LuAlO3 (R32), on the lattice of ScAlO3 by optB86b-vdW -> CBM effective mass 0.48 m_e
WMoSe3Te, isolated sheet, +1.5% uniaxial strain in its plane, at right angles to a shortest lattice vector by r2SCAN -> CBM effective mass 0.45 m_e
Ge2SiN4 (Cc), +1.5% biaxial strain in the (100) plane by PBEsol -> CBM effective mass 0.29 m_e
In2GaAl2N5 (Cm) by PBE -> CBM effective mass 0.15 m_e
Zn5HgS6 (P3m1) by LAK -> CBM effective mass 0.27 m_e
gallium(II) telluride (GaTe), isolated sheet by PBE -> CBM effective mass 0.28 m_e
CdZn4S5 (I-4m2) by PBE -> CBM effective mass 0.16 m_e
HfTiW2N4O4 (Cm) by PBE -> CBM effective mass 0.55 m_e